When the gas-phase reaction GaH2(OEt) → GaH2(OH) + C2H4 is calculated with transition-state theory on ωB97M(2)//PBE0-D3(BJ) (remark: not checked against measurements), the log10 of the first-order rate coefficient at the high-pressure limit, in s⁻¹, at 200 °C is -16.0, the log10 of the first-order rate coefficient at the high-pressure limit, in s⁻¹, at 300 °C is -10.8 and the log10 of the first-order rate coefficient at the high-pressure limit, in s⁻¹, at 400 °C is -7.2.
We ran transition-state theory on ωB97M-V//PBE0-D3(BJ) on the gas-phase reaction GeMe3(NiPr2) → GeHMe3 + iPrN=CMe2 (remark: not checked against measurements) and found that its log10 of the first-order rate coefficient at the high-pressure limit, in s⁻¹, at 200 °C is -19.7, its log10 of the first-order rate coefficient at the high-pressure limit, in s⁻¹, at 300 °C is -13.9 and its log10 of the first-order rate coefficient at the high-pressure limit, in s⁻¹, at 400 °C is -9.9.
We ran transition-state theory on r2SCAN-D4//PBE0-D3(BJ) on the gas-phase reaction AlH2(iBu) → AlH3 + Me2C=CH2 (remark: not checked against measurements; the saddle lies below the separated products) and found that its log10 of the first-order rate coefficient at the high-pressure limit, in s⁻¹, at 200 °C is 4.3, its log10 of the first-order rate coefficient at the high-pressure limit, in s⁻¹, at 300 °C is 5.8 and its log10 of the first-order rate coefficient at the high-pressure limit, in s⁻¹, at 400 °C is 6.8.
We ran transition-state theory on CCSD(T)//PBE0-D3(BJ) on the gas-phase reaction B(vinyl)Cl2 → BHCl2 + C2H2 (remark: not checked against measurements) and found that its log10 of the first-order rate coefficient at the high-pressure limit, in s⁻¹, at 200 °C is -15.2, its log10 of the first-order rate coefficient at the high-pressure limit, in s⁻¹, at 300 °C is -10.2 and its log10 of the first-order rate coefficient at the high-pressure limit, in s⁻¹, at 400 °C is -6.7.